Simulation summary

TiTaN<sub>2</sub> [#141], migration of the aluminum interstitial, alloy with an ordered atomic arrangement
functional: r²SCAN
remark: not checked against measurements
diffusion barrier along [100]: 0.96 eV
activation energy for migration in three dimensions: 1.11 eV
E<sub>sol</sub> of Al at the highest saddle point (μ_Al = E<sub>bulk</sub>): 8.58 eV

a-In–Ga–Zn–O with cation ratio In:Ga:Zn = 5:1:3, Zn atom (bonded to 4 O; 3.78 Å from the defect) at an O vacancy (charge +2; the missing O was bonded to 2 In and 1 Zn; nearest metals Zn at 2.2 Å, In at 2.3 Å, In at 2.7 Å, Zn at 3.2 Å and In at 3.3 Å)
functional: LAK on r²SCAN geometries
remark: such values missed their lab check; a learned potential made the glass
C_Q(⁶⁷Zn): 21.2 MHz

tungsten (W) [#229], substitutional titanium impurity
functional: RPBE
remark: the same calculation in PBEsol missed its lab check
principal value of the isotropic elastic dipole tensor, P (positive = expansive): -0.8 eV

GaN(0001), with three Cl for every four top Ga atoms, etch step *GaCl2 + HF(g) → *GaCl2-F + H (on 1 N) (HF splitting its H-F bond), 1.05 nm² cell
functional: r²SCAN+rVV10
remark: other bonds change too; the polar slab has an unscreened field; the product isn't quite the equation's
ΔE<sub>ZPE</sub> for the reaction, from isolated reactants to product: 0.13 eV

MnP-type molybdenum monoarsenide, r2SCAN-relaxed structure, b < a < c
functional: HSE06 + Boltzmann transport with a constant mean free path
remark: the same calculation in r2SCAN missed its lab check
apparent carrier density 1/(e·abs(⟨R<sub>H</sub>⟩)) at 295 K: 1.64 ×10²² cm⁻³
ratio of Hall mobility to mean free path (in nm) at 295 K: 1.81 cm²/Vs

wz-Al<sub>0.75</sub>Sc<sub>0.25</sub>N with a cation-site Ga concentration of 8.33%, (0001) growth plane, -2% biaxial strain, one quasi-random Al<sub>32</sub>Sc<sub>12</sub>Ga<sub>4</sub>N<sub>48</sub> simulation cell, free of domain walls
functional: r²SCAN
remark: not checked against measurements
elastic stiffness constant C<sub>11</sub>: 350 GPa
elastic stiffness constant C<sub>12</sub>: 164 GPa
elastic stiffness constant C<sub>13</sub>: 130 GPa
elastic stiffness constant C<sub>33</sub>: 308 GPa
elastic stiffness constant C<sub>44</sub>: 90 GPa

α-cristobalite SiO<sub>2</sub>(101) surface with 4.9 single silanol groups per nm², C atom (in C8H23HfN4; bonded to 3 H and C; one of 2 alike) of the adsorbed product of the step O-Hf(NEtMe)3* + Me2NNH2 → O-Hf(NEtMe)2(NHNMe2)* + HNEtMe (earlier: Hf(NEtMe)4 binds at O-H and loses NEtMe as HNEtMe), θ = 0.61 nm⁻²
functional: r²SCAN ΔSCF on r²SCAN+rVV10 geometries
remark: not checked against measurements; the product may have lower forms
C 1s core-level shift (CLS) relative to the C atom with 3 H and one C as nearest neighbors in the free Hf(NEtMe)4 molecule: -0.44 eV
initial-state part of the C 1s shift (relative to C bonded to 3 H and C in gaseous Hf(NEtMe)4): 0.20 eV
final-state (screening) part of the C 1s shift (relative to C bonded to 3 H and C in gaseous Hf(NEtMe)4): -0.64 eV

porous low-k organosilicate glass (SiCOH) with two methyl groups per three Si atoms (simulated as Si<sub>27</sub>C<sub>18</sub>O<sub>45</sub>H<sub>54</sub>), one HF molecule, bottleneck geometry for a single cell: centre to nearest atom of the empty glass 2.56 Å, shortest guest–glass separation H···H 1.92 Å
functional: PBE0-D3(BJ) on r²SCAN+rVV10 geometries
remark: not checked against measurements; the glass is a bond-switching model; a lower path may be missing
permeation energy barrier ΔE<sub>perm</sub> (top of the easiest pathway through the glass, with the free gas as zero): -0.17 eV
activation energy for diffusion, from the most stable site to the top of the easiest path through the glass: 0.33 eV

bare NiO(100), reaction Ni* + BCl3(g) → [1 B in Ni's place, with 1 Cl adsorbed]* + NiCl2(g) at a top Ni atom (originally bonded to 5 O), 1.38 nm² cell
functional: RPBE//r²SCAN+rVV10
remark: not checked against measurements
conversion energy ΔE<sub>conv</sub>: -0.34 eV

K interstitial in a-Y<sub>2</sub>O<sub>3</sub>, E<sub>F</sub> − E<sub>VBM</sub> = E<sub>g</sub>/2
functional: HSE06 on r²SCAN geometries
remark: not checked against measurements; a learned potential made the glass
equilibrium charge state: 1 e

gas-phase dissociative ionization e⁻ + GaMe(NMe2) → GaMe⁺ + NMe2 + 2 e⁻
functional: r²SCAN-D4//ωB97X-D3(BJ)
remark: not checked against measurements
thermochemical reaction threshold ΔE(0 K): 9.31 eV

gaseous RuF2, name: ruthenium difluoride
functional: ωB97X-D3(BJ)
harmonic wavenumber of normal mode 1 of 4 in order of increasing frequency: 126 cm-1
harmonic wavenumber of normal mode 2 of 4 in order of increasing frequency: 129 cm-1
harmonic wavenumber of normal mode 3 of 4 in order of increasing frequency: 605 cm-1
harmonic wavenumber of normal mode 4 of 4 in order of increasing frequency: 670 cm-1